crystal	system	functional	remark	result
CF4 adsorbed on bare α-quartz SiO2(0001), closed by siloxane bridges	coverage 0.70 per nm², intact	r2SCAN+rVV10	not checked against measurements	binding energy to the surface (negative if bound) -0.21 eV
atomic Cl on the Si-terminated MoSi2(112) surface (tetragonal phase)	-	RPBE//rev-vdW-DF2	the same calculation in rev-vdW-DF2 missed its lab check	ΔE_ads (negative for stable adsorption) -3.45 eV; E_f (vs. HCl(g), H2(g)) -1.25 eV